{"formula": "hexagonal MnO", "sg": "No. 194", "xc": "r2SCAN+U", "formation energy [eV per atom]": -1.95, "measured": "MnO (cubic, Fm-3m): formation enthalpy = -385 kJ/mol, or -2 eV/atom (298 K)"}
{"formula": "cubic HgNaSb", "sg": "No. 216", "xc": "r2SCAN+rVV10", "volume [Å³ per atom]": 26.4}
{"formula": "TaRuAs", "sg": "Pnma", "xc": "DFT-r2SCAN", "shear modulus [GPa]": 90, "Young's modulus [GPa]": 242}
{"formula": "tetragonal Au2CrNbV4", "sg": "No. 115", "xc": "DFT-r2SCAN", "formation energy [eV per atom]": -0.06}